compound	system	method	remark	result
otherwise H-terminated Ge(110)	band of the antisymmetric Si-Cl stretch of Cl bonded to Si (one mode per cell) at the reacting site after the step SiH2Cl2(g) → SiHCl2* + H* (at two bonded surface atoms (bare Ge and bare Ge)), 1.4 nm² cell	r2SCAN+rVV10	the product may have lower forms	harmonic frequency 557 cm-1; harmonic wavenumber with deuterium substituted for hydrogen 540 cm-1
Si(100)-(2×1), with one Cl on each dimer atom	O atom (bonded to Ru; one of 2 alike) of intact adsorbed RuO4, coverage 0.85 per nm²	r2SCAN on r2SCAN+rVV10 geometries	at best metastable, as a reacted form is lower; a bond of the surface opens; less sure, as electrons probably drifted into a level that the hole pulls down	q_Bader(O) with the core hole (hole charge included) -0.41 e; number of electrons gained by the adsorbate on core-hole formation from Bader analysis, which overestimates the charge transfer 0.44